| Formula | Space group | Method | Computed VBM–CBM gap [eV] |
|---|---|---|---|
| ZrTiN2H2 | P4mm | PBEsol | 0.0 |
| RhSb2 | P21/c | HSE06 | 0.1 |